DFT results

At the harmonic transition-state theory on rev-vdW-DF2 level, SiCl<sub>3</sub>F_ad → SiCl<sub>2</sub>F_ad + Cl_ad on IrSi (011) (Si-terminated, axes b < a < c) (remark: this method missed its lab check on barriers) shows a log10 k<sub>fwd</sub> (s⁻¹) at 200 °C of 4.6, a log10 k<sub>fwd</sub> (s⁻¹) at 300 °C of 6.0, a log10 k<sub>fwd</sub> (s⁻¹) at 400 °C of 6.9, a log10(k<sub>rev</sub>/s⁻¹) at 300 °C, per site at unit coverages of -8.3 and a common logarithm of the reaction probability per molecule striking the surface from the gas at 300 °C of -6.8. According to r²SCAN-D4//ωB97X-D3(BJ), the gas-phase ligand exchange Ir(acac)(cod) + Si2H6 → IrH(cod) + CH3C(O)CHC(CH3)OSiH2SiH3 (acac: acetylacetonate, cod: 1,5-cyclooctadiene) (remark: not checked against measurements) has a TS enthalpy at 298 K relative to separated reactants (singlet pathway, step 1 of 2) of 11.9 kJ/mol. At the B2GP-PLYP-D3(BJ)//ωB97X-D3(BJ) level, gaseous nPrCOOH (name: butyric acid) shows a vertical ionization potential of 10.68 eV. According to rev-vdW-DF2, the reaction Co(acac)3(g) + Al(CH3)3(g) → CoAl(s) + 4 CH3CCH(g) + 6 CO(g) + 7 H2(g) (acac: acetylacetonate) (remark: this method missed its lab check, putting depositions too far uphill) has a reaction energy without zero-point or thermal corrections of 16.66 eV, a reaction free energy at 200 °C with each gas at 1 bar of 4.22 eV, a reaction free energy at 300 °C with each gas at 1 bar of 2.06 eV and a reaction free energy at 400 °C with each gas at 1 bar of -0.10 eV. At the r²SCAN on r²SCAN+rVV10 geometries level, an N atom (bonded to H, C and N; donating an H bond to O) of intact adsorbed 1,2,4-triazole on 0.5 ML O(3-fold hollow)/Mo(110)-(2×1) (surface coverage 0.89 nm⁻²) shows a ground-state partial charge on N from Bader analysis of -0.93 e, a Bader charge on core-ionised N, counting the hole's positive charge of -0.99 e and a Bader electrons gained by the adsorbate upon core-hole creation (overestimates the charge transfer) of 0.66. According to HSE06 (relaxed in HSE06), oxygen vacancy in amorphous mixed In–Zn oxide, metal ratio In:Zn = 5:1 (sample average, E<sub>F</sub> set to the CBM, μ = ½E(O<sub>2</sub>)) (remark: a learned potential made the glass; not checked against measurements) has an E<sub>f</sub> + E<sub>m</sub> (lowest formation energy, long-range migration barrier), q = +2 of 2.28 eV. According to r²SCAN + Landauer transport, the asymmetric 61.9° grain boundary (1 -5 5)/(-7 -1 1) (Σ17) in L12 Al3Lu (remark: this method missed its lab check on pure metals' clean boundaries; may depend on the cell's size) has a resistance–area product (RA) of 1.78 fΩ m², a ⟨R⟩ for electrons impinging from the (1 -5 5) grain of 50.1 %, a ⟨R⟩ for electrons impinging from the (-7 -1 1) grain of 50.7 % and a ballistic Landauer conductance per unit area of 0.2825 ×10¹⁵ S/m². At the r²SCAN+rVV10//rev-vdW-DF2 level, CO<sub>2</sub>* decomposition into CO* and O* on rhodium (111) precovered with 9.9 CO nm⁻² (in-plane cell area 1.01 nm²) (remark: the same calculation in rev-vdW-DF2 missed its lab check on clean surfaces' barriers; the barrier may be too high, as the path starts above the reactants' lowest state; the slab's lower magnetic state isn't used) shows an activation energy from the adsorbed reactant of 1.35 eV, an E<sub>a</sub> of the reverse step, with the products adsorbed apart as the reference of 1.22 eV, a transition-state energy referenced to the vapour-phase reactant of 0.92 eV and a transition-state destabilisation relative to the clean surface, both energies referenced to the gas (positive = less stable) of 0.77 eV. According to DFT-HSE06, a N-on-Te substitution in alpha-germanium telluride (R3m) (chemical potentials referenced to the elemental phases) (remark: not checked against measurements) has a formation energy (E<sub>F</sub> = E<sub>g</sub>/2) of 1.48 eV, a ground-state defect charge for E<sub>F</sub> − E<sub>V</sub> = E<sub>g</sub>/2 of -1 e and a formation energy at the VBM for charge state -1 of 1.84 eV. At the ωB97M-V/SMD//B3LYP-D4 with no outer waters level, the aqueous conversion of [TaO(C4H5O4)(OH)2(H2O)2] (distorted octahedral, singlet, ligand bound by 1 carboxyl O, protonated at carboxyl O) to [Ta(C4H4O4)(OH)3(H2O)] (octahedral, singlet, ligand bound by 2 carboxyl O) (balanced by liquid water; ligand, in any protonation state: succinate) (remark: not checked against measurements) shows a standard Gibbs free energy change at 25 °C of 0.1 kJ/mol. At the HSE06 (partly with r²SCAN force constants) + T-matrix and Boltzmann transport level, a Ge-on-Si substitution in beta-silicon nitride (defect charge q = 0, n<sub>def</sub> = 1 × 10^20 cm^-3, orientation-averaged) (remark: the same calculation in r2SCAN missed its lab check; this method makes the pure crystal's conductivity far too high) shows a 200 K lattice thermal conductivity of 158 W/(m K), a 400 K lattice thermal conductivity of 82.7 W/(m K) and a 600 K lattice thermal conductivity of 57.2 W/(m K). According to one-shot HSE06 on r²SCAN+rVV10 orbitals and geometries, a slab model of the orthorhombic Pca21 ZrO<sub>2</sub> (101) surface (free-standing, 8 cation layers) (c as polar axis, both surfaces NH-substituted (3 NH for 3 O per 37 Å² on each), P+ and P− faces as cut) (remark: not checked against measurements; the film left that phase as it relaxed, and what it became depends on the search) has an excess energy normalised to surface area, averaged over both sides, taking the crystal and free NH<sub>3</sub> and H<sub>2</sub>O at 0 K as zero of 2.785 J m⁻², an excess energy over the bulk monoclinic (P21/c) polymorph and free NH<sub>3</sub> and H<sub>2</sub>O molecules at 0 K of 868.2 meV per cation and a substitution energy relative to the clean slab, per O replaced by NH, with NH<sub>3</sub> as reactant and H<sub>2</sub>O as by-product (negative if exothermic) of 0.776 eV. According to PBEsol + Landauer transport, Mn-decorated Σ11 (113)[1-10] STGB of FCC Cu (substituted for Cu, areal solute concentration 3.14 atoms/nm²) (remark: the same calculation in r2SCAN missed its lab check on pure metals' clean boundaries; what a magnetic solute adds depends strongly on the functional; may not be converged) has a RA_doped − RA_clean of 0.159 fΩ m², a resistance–area product (RA) of 0.224 fΩ m², a mean reflection coefficient for electrons of 20.3 % and a ballistic Landauer conductance per unit area of 0.9058 ×10¹⁵ S/m². At the r²SCAN+rVV10 level, a free-standing (100) film of 6 cation layers cut from monoclinic (P21/c) HfO2 (2×1 cell, bare) (remark: not checked against measurements) shows an ECN of cation layer 1 from each surface, averaged over the two sides of 5.3, an ECN of cation layer 2 from each surface, averaged over the two sides of 6.7 and an ECN of cation layer 3 from each surface, averaged over the two sides of 6.8. At the LAK ΔSCF on r²SCAN geometries level, an In atom (neighbours O at 2.09, 2.10, 2.12, 2.18 and 2.21 Å; nearest metal Zn at 3.20 Å; 3.52 Å from the defect) at an O vacancy (charge +2; the missing O was bonded to 1 In, 1 Ga and 2 Zn; nearest metals Zn at 2.4 Å, Zn at 2.4 Å, Ga at 2.6 Å, Zn at 3.3 Å and Ga at 3.4 Å) in amorphous phase of In-Ga-Zn-O with 1:1:2 cation stoichiometry (remark: not checked against measurements; a learned potential made the glass; includes a lasting rearrangement of the glass; without the cell's charged background, about 0.2 eV higher per unit of positive charge) shows an In 3d core-level binding energy shift relative to the In average in the defect-free film of -0.49 eV. According to ωB97M-V//ωB97X-D3(BJ), the gas-phase dissociation Ta(NtBu)F3⁺ → TaF3 + NtBu⁺ (rearranged) (remark: not checked against measurements) has a 0 K dissociation energy of 2.57 eV. At the DFT (LDA) level, monoclinic P21/c Hf<sub>0.5</sub>Zr<sub>0.5</sub>O<sub>2</sub> doped with 18.8% Ti on the cation sites (relaxed lattice parameters and positions (zero stress), one Hf<sub>13</sub>Zr<sub>13</sub>Ti<sub>6</sub>O<sub>64</sub> SQS, no configurational averaging) (remark: not checked against measurements) shows an average high-frequency dielectric constant ε<sub>∞</sub> of 5.54. According to harmonic transition-state theory on r²SCAN+rVV10//rev-vdW-DF2, the reaction Ru(EtCp)(dmpd)* → Ru(cyclo[C(CHCH3)CHCHCHCH])(dmpd)* + H* on Ru(0001) precovered with 7.5 O per nm² (1.59 nm² cell, dmpd: 2,4-dimethylpentadienyl) (remark: the same calculation in rev-vdW-DF2 missed its lab check on clean surfaces' barriers; the barrier may be too high, as the path starts above the reactants' lowest state; may be too fast, as any rise to the separated fragments isn't counted) has a log10 k<sub>fwd</sub> (s⁻¹) at 200 °C of 3.9, a log10 k<sub>fwd</sub> (s⁻¹) at 300 °C of 5.5 and a log10 k<sub>fwd</sub> (s⁻¹) at 400 °C of 6.6. At the rev-vdW-DF2 level, Ti(C<sub>6</sub>H<sub>6</sub>)<sub>2</sub> on Si-terminated C54 TiSi<sub>2</sub>(111) with 15.4 preadsorbed Si atoms per nm² (in-plane cell area 1.82 nm²) (remark: the surface itself rearranges; the layer is metastable) shows a net charge of the adsorbed species by Bader analysis of 0.60 e, a Δφ on adsorption of -1.32 eV and a maximum harmonic vibrational wavenumber of the adsorbate of 3128 cm-1. At the rev-vdW-DF2//r²SCAN+rVV10 level, the reaction Ga* + 3 F* + Al(CH3)3(g) → Ga vacancy + GaF2(CH3)(g) + AlF(CH3)2(g) at a top Ga atom (originally bonded to 5 F) on GaF3(01-12) at its fivefold site (2.01 nm² cell) (remark: r2SCAN+rVV10 missed its lab check on which materials etch) shows an overall reaction energy per removed atom of 2.10 eV. According to r²SCAN on HSE06 geometries, the O-H pair (O<sub>i</sub>–H<sub>i</sub>) in diamond cubic silicon (Fd-3m) (charge 0, spin 1/2, about Cs symmetry, nucleus: Si with 1 H at 1.56 Å, 1 O at 1.62 Å and 2 Si at 2.30 Å, 3.02 Å from the atom with the most spin) (remark: this charge is never the stable one; probably depends on the cell's size; the isotropic part lacks core polarization) has an isotropic part of the ²⁹Si hyperfine tensor of -94.3 MHz and a ²⁹Si dipolar hyperfine coupling T (A∥ = a<sub>iso</sub> + 2T) of -12.2 MHz. According to ωB97X-D3(BJ), gaseous GaH2Br (name: bromodihydridogallium) has a Hirshfeld atomic charge of Ga of 0.43 e, a Hirshfeld charge q(H) per atom of -0.11 e and a Hirshfeld atomic charge of Br of -0.21 e. At the LC-ωPBE-D3(BJ)/SMD//B3LYP-D4 level, the aqueous reaction NH2OH + GeH2(GeH3)2 → GeH(GeH3)2(ONH2) + H2 (undissociated molecules at 1 mol/L in pure water, no explicit solvent) (remark: checked against only a few measurements) shows a Gibbs free energy of reaction at 25 °C of 14.6 kJ/mol. According to LC-ωPBE-D3(BJ)/SMD//B3LYP-D4, the process H<sub>2</sub>O<sub>2</sub> + GeH<sub>3</sub>(OH) → H<sub>2</sub>O + GeH<sub>3</sub>(OOH) in the aqueous phase (undissociated solutes at 1 mol L⁻¹ in pure water, no explicit solvent molecules) (remark: checked against only a few measurements) has a Gibbs free energy of reaction at 25 °C of 9.0 kJ/mol.